intermetallic V2Ru3Ir3 (R-3m, #166) (m/n superlattice, m = 2, n = 2) was studied in HSE06, where its calculated band gap equals 0.00 eV.
Within PET-MAD-S 1.6 (machine-learned potential), intermetallic Ti2NbMo3 (C2/m, #12) is found to have a shear modulus (Hill average) of 56.21 GPa, a Young's modulus (Hill average) of 149.8 GPa, a highest zone-centre vibration of the computed cell of 257.6 cm⁻¹, a Poisson's ratio (Hill average) of 0.333, a longitudinal speed of sound in a polycrystal of 5.285 km/s and a transverse speed of sound in a polycrystal of 2.646 km/s.
SrCoPdGa (Pmm2) (1 + 1 superlattice) was studied in r2SCAN, where its density of states within about 0.4 eV of the Fermi level equals 0.558 states/eV per atom, its spin polarisation near the Fermi level equals -34.82 % and its largest spin moment on one atom equals 1.559 μB.
Y2Si3Ge3 (C2/m, #12) (m/n superlattice, m = 2, n = 2) was studied in PBEsol, where its formation energy equals -0.48 eV/atom.